formula  space group  system  method  remark  result
Fe4CoPdNi2  I4mm  -  PBEsol+DMFT  -  largest long-lived d-shell local moment in the paramagnetic state 2.202 μ_B; maximum equal-time d-shell moment 2.571 μ_B
Cu2NiAsS4  I-42m  (100) facet, 7.8 Å thick  HISS  doubtful: it includes the strain energy of another functional's geometry  E_surf 0.35 J/m²
SrLaPt2P2  P-3m1  neutral Pt vacancy, 24 atoms per supercell, pure elements as reference  PET-OMat-S (machine-learned potential)  -  formation energy E_f 1.58 eV
V5Cr  P63/mmc  (10-10) facet, 12.8 Å thick  HSE06 hybrid DFT  -  calculated VBM–CBM gap 0.00 eV